Task: estimate the r²SCAN+rVV10 result for C2H12FFeN6O8S2 (C2/c, No. 15).
Answer: electrons per atom (filled shells, F 2p) 5.7 and band centre from the valence band top (filled shells, F 2p) -4.38 eV

Q: What does r2SCAN give for CuCa2 (C2/m, No. 12)?
A: The electrons per atom (filled shells, Cu 3d) is 9.9 and the band centre from the Fermi level (filled shells, Cu 3d) is -3.11 eV.

Q: What does r2SCAN give for Ni2MoW (Pm, No. 6)?
A: The electrons per atom (filled shells, W 5d) is 5.0, the band centre from the Fermi level (filled shells, W 5d) is -2.98 eV, the electrons per atom (filled shells, Mo 4d) is 5.3, the band centre from the Fermi level (filled shells, Mo 4d) is -2.83 eV, the electrons per atom (filled shells, Ni 3d) is 8.8 and the band centre from the Fermi level (filled shells, Ni 3d) is -2.27 eV.

Q: What does r2SCAN give for D024 HfPt3 (P63/mmc)?
A: The electrons per atom (filled shells, Hf 5d) is 2.9, the band centre from the Fermi level (filled shells, Hf 5d) is -4.04 eV, the electrons per atom (filled shells, Pt 5d) is 9.0 and the band centre from the Fermi level (filled shells, Pt 5d) is -3.86 eV.

Task: estimate the r²SCAN+rVV10 result for La4GeBi2Se (P2/m, No. 10).
Answer: electrons per atom (filled shells, La 5d) 2.0, electrons per atom (filled shells, La 4f) 0.1, band centre from the Fermi level (filled shells, La 4f) -1.30 eV, electrons per atom (filled shells, Ge 4s) 1.4, band centre from the Fermi level (filled shells, Ge 4s) -7.29 eV and electrons per atom (filled shells, Ge 4p) 3.1

Task: estimate the r²SCAN+U+rVV10 result for KMnAsCl6 (P312).
Answer: electrons per atom (filled shells, K 3p) 6.0, band centre from the valence band top (filled shells, K 3p) -11.81 eV, electrons per atom (filled shells, Mn 3d) 5.2, band centre from the valence band top (filled shells, Mn 3d) -2.46 eV, electrons per atom (filled shells, As 4s) 2.0 and band centre from the valence band top (filled shells, As 4s) -8.94 eV

Q: What does r²SCAN+rVV10 give for LaSb3Te6 (P2_1/m, No. 11)?
A: The electrons per atom (filled shells, La 5d) is 2.0, the electrons per atom (filled shells, La 4f) is 0.2, the band centre from the valence band top (filled shells, La 4f) is -1.52 eV, the electrons per atom (filled shells, Sb 5s) is 1.9, the band centre from the valence band top (filled shells, Sb 5s) is -9.00 eV and the electrons per atom (filled shells, Sb 5p) is 2.7.

Task: estimate the r²SCAN+rVV10 result for Li2Ge3Br8 (C2/m, No. 12).
Answer: electrons per atom (filled shells, Ge 4s) 2.0, band centre from the valence band top (filled shells, Ge 4s) -6.23 eV, electrons per atom (filled shells, Ge 4p) 1.6, electrons per atom (filled shells, Br 4p) 5.4 and band centre from the valence band top (filled shells, Br 4p) -2.48 eV